Calculated properties

r²SCAN+D4 gives V<sub>3</sub>FeS<sub>4</sub>Cl<sub>4</sub> (Cc, #9) a volume per atom of 20.0 Å³ per atom.
r²SCAN gives MoNaO<sub>2</sub> (R-3m, #166) a volume per atom of 10.5 Å³ per atom.
HSE gives Zn<sub>2</sub>Mn<sub>2</sub>Ba<sub>2</sub>As<sub>2</sub>Te<sub>3</sub> (I-4m2, #119) a volume per atom of 28.3 Å³ per atom.
r²SCAN gives InGa2Ge3 (P-3m1) a volume per atom of 22.6 Å³ per atom.